First-principles data

When a surface Ru atom (bonded to 9 Ru, and to Si of the adsorbate; level with the adsorbate-free surface's top heavy atom) beside reacted Si(nPr)Cl3 (split into C3H7Cl2Si (on Ru) and Cl (on Ru)) on uncovered (0001) face of ruthenium (coverage = 0.99/nm2) is calculated with r²SCAN ΔSCF on r²SCAN+rVV10 geometries (remark: its lab check passed, but had no case like this; other products may be lower), the Fermi-referenced Ru 3d5/2 XPS binding energy calibrated to a single measured peak is 279.62 eV, the Ru 3d5/2 core-level shift with respect to the substrate line is -0.37 eV, the initial-state contribution to the substrate-referenced ruthenium 3d5/2 binding-energy shift is -0.45 eV and the Ru 3d5/2 core-level shift from the substrate line (final-state part only) is 0.08 eV.